DFT results

PBEsol on HSE06 geometries run on bixbyite In2O3, substitutional Tc impurity at the In site, charge +1, spin 3/2, on the In site with 6 O at a mean 2.18 Å, about S6 symmetry, nucleus: In with 6 O at 2.12 to 2.22 Å, 3.84 Å from the atom with the most spin, mean of 6 alike finished: quadrupole coupling eQVzz/h of ¹¹⁵In = -118 MHz, net spin on the atom (in its Voronoi cell) = 0.003 electrons